When the (100) surface plane of La<sub>4</sub>CoBi<sub>2</sub> (I4/mmm, tetragonal) (9.9 Å thick film) is calculated with SOGGA, the vacuum work function is 2.84 eV.